Within r²SCAN, Ba$_4$CuAgAu$_8$Sb$_6$ (space group I$\bar{4}$2m, No. 121) is found to have an E$_f$ of -0.6 eV/atom.